Calculated properties

Crystal	System	Functional	Remark	Width (standard deviation) of the distribution of initial-state 1s shifts over gallium atoms [eV]	Lowest initial-state Ga 1s core-level shift (CLS) with respect to the mean binding energy [eV]	Maximum ΔE_B(Ga 1s) (initial-state, relative to the atoms' mean) [eV]
amorphous ternary oxide containing gallium and zinc in a mole ratio of 2 to 1	48 Ga atoms, quenched, defect-free, sample ID 5	r2SCAN	not checked against measurements; a learned potential made the glass	0.24	-0.49	0.42